We ran r2SCAN meta-GGA on tetragonal intermetallic Fe3RhAl4 (P4/mmm) and found that its electrons per atom (filled shells, Fe 3d) is 6.9, its band centre from the Fermi level (filled shells, Fe 3d) is -2.39 eV, its electrons per atom (filled shells, Rh 4d) is 8.5, its band centre from the Fermi level (filled shells, Rh 4d) is -3.27 eV, its electrons per atom (filled shells, Al 3p) is 2.3 and its band centre from the Fermi level (filled shells, Al 3p) is -4.17 eV. When monoclinic thallium silver palladium bromide TlAgPdBr5 (C2/c) is calculated with r²SCAN+rVV10, the electrons per atom (filled shells, Tl 6s) is 2.0, the band centre from the Fermi level (filled shells, Tl 6s) is -4.00 eV, the electrons per atom (filled shells, Tl 6p) is 0.8, the electrons per atom (filled shells, Ag 4d) is 9.8, the band centre from the Fermi level (filled shells, Ag 4d) is -2.90 eV and the electrons per atom (filled shells, Pd 4d) is 8.7. We ran r²SCAN+U on monoclinic magnesium manganese fluoride MgMnF4 (Cm) and found that its electrons per atom (filled shells, Mn 3d) is 5.1, its band centre from the valence band top (filled shells, Mn 3d) is -1.26 eV, its electrons per atom (filled shells, F 2p) is 5.8 and its band centre from the valence band top (filled shells, F 2p) is -3.80 eV. We ran r²SCAN+rVV10 on monoclinic lithium thallium thorium telluride Li3TlTh2Te6 (C2/m) and found that its electrons per atom (filled shells, Tl 6s) is 1.9, its band centre from the valence band top (filled shells, Tl 6s) is -4.55 eV, its electrons per atom (filled shells, Tl 6p) is 1.2, its electrons per atom (filled shells, Th 6d) is 2.4, its electrons per atom (filled shells, Th 5f) is 0.6 and its band centre from the valence band top (filled shells, Th 5f) is -1.96 eV. When tetragonal Mn2Fe2Co2GaAl (P-4m2) is calculated with r2SCAN meta-GGA, the electrons per atom (filled shells, Ga 4s) is 1.3, the band centre from the Fermi level (filled shells, Ga 4s) is -7.75 eV, the electrons per atom (filled shells, Ga 4p) is 2.9, the band centre from the Fermi level (filled shells, Ga 4p) is -3.89 eV, the electrons per atom (filled shells, Al 3p) is 2.8 and the band centre from the Fermi level (filled shells, Al 3p) is -3.77 eV. We ran r²SCAN+U on triclinic V4O7F5 (P1) and found that its electrons per atom (filled shells, V 3d) is 2.8, its band centre from the valence band top (filled shells, V 3d) is -4.54 eV, its electrons per atom (filled shells, O 2p) is 4.6, its band centre from the valence band top (filled shells, O 2p) is -3.62 eV, its electrons per atom (filled shells, F 2p) is 5.6 and its band centre from the valence band top (filled shells, F 2p) is -4.61 eV. When Ba2PdCuSn4 (Amm2) is calculated with r2SCAN meta-GGA, the electrons per atom (filled shells, Ba 5p) is 6.0, the band centre from the Fermi level (filled shells, Ba 5p) is -13.52 eV, the electrons per atom (filled shells, Pd 4d) is 9.4, the band centre from the Fermi level (filled shells, Pd 4d) is -3.11 eV, the electrons per atom (filled shells, Cu 3d) is 9.8 and the band centre from the Fermi level (filled shells, Cu 3d) is -3.02 eV. When MoIr2Al8 (Immm) is calculated with r2SCAN meta-GGA, the electrons per atom (filled shells, Mo 4d) is 5.8, the band centre from the Fermi level (filled shells, Mo 4d) is -2.64 eV, the electrons per atom (filled shells, Ir 5d) is 8.2, the band centre from the Fermi level (filled shells, Ir 5d) is -3.91 eV, the electrons per atom (filled shells, Al 3p) is 2.1 and the band centre from the Fermi level (filled shells, Al 3p) is -4.64 eV. We ran r²SCAN+rVV10 on NiIr3Sb12 (R-3) and found that its electrons per atom (filled shells, Sb 5p) is 3.3 and its band centre from the Fermi level (filled shells, Sb 5p) is -3.95 eV. When monoclinic BaYBO4 (P21/m) is calculated with r2SCAN meta-GGA, the electrons per atom (filled shells, O 2p) is 5.0 and the band centre from the valence band top (filled shells, O 2p) is -2.03 eV. When hexagonal cobalt monogermanide (CoGe) (P63/mmc) is calculated with r2SCAN meta-GGA, the electrons per atom (filled shells, Co 3d) is 8.0, the band centre from the Fermi level (filled shells, Co 3d) is -1.68 eV, the electrons per atom (filled shells, Ge 4s) is 1.5, the band centre from the Fermi level (filled shells, Ge 4s) is -8.84 eV, the electrons per atom (filled shells, Ge 4p) is 2.8 and the band centre from the Fermi level (filled shells, Ge 4p) is -3.54 eV. We ran r2SCAN meta-GGA on Zn3TeS2 (Cc) and found that its electrons per atom (filled shells, S 3p) is 5.2 and its band centre from the valence band top (filled shells, S 3p) is -3.12 eV. When monoclinic hafnium titanium telluride HfTi4Te8 (C2) is calculated with r²SCAN+rVV10, the electrons per atom (filled shells, Hf 5d) is 2.9, the electrons per atom (filled shells, Ti 3d) is 2.8, the band centre from the Fermi level (filled shells, Ti 3d) is -2.17 eV, the electrons per atom (filled shells, Te 5s) is 1.8, the band centre from the Fermi level (filled shells, Te 5s) is -11.64 eV and the electrons per atom (filled shells, Te 5p) is 4.5. We ran r²SCAN+rVV10 on Ba8P5Se (I-4) and found that its electrons per atom (filled shells, Ba 5p) is 6.0, its band centre from the Fermi level (filled shells, Ba 5p) is -12.82 eV, its electrons per atom (filled shells, P 3p) is 4.9, its band centre from the Fermi level (filled shells, P 3p) is -0.67 eV, its electrons per atom (filled shells, Se 4p) is 5.4 and its band centre from the Fermi level (filled shells, Se 4p) is -2.25 eV. We ran r2SCAN meta-GGA on monoclinic zirconium tantalum carbide ZrTa5C5 (C2/m) and found that its electrons per atom (filled shells, Zr 4d) is 2.9, its electrons per atom (filled shells, Ta 5d) is 3.8, its band centre from the Fermi level (filled shells, Ta 5d) is -3.94 eV, its electrons per atom (filled shells, C 2p) is 3.3 and its band centre from the Fermi level (filled shells, C 2p) is -4.56 eV. We ran r2SCAN meta-GGA on SrCaAgGa (Amm2) and found that its electrons per atom (filled shells, Ag 4d) is 9.9, its band centre from the Fermi level (filled shells, Ag 4d) is -5.15 eV, its electrons per atom (filled shells, Ga 4s) is 1.7, its band centre from the Fermi level (filled shells, Ga 4s) is -5.93 eV, its electrons per atom (filled shells, Ga 4p) is 3.1 and its band centre from the Fermi level (filled shells, Ga 4p) is -1.43 eV.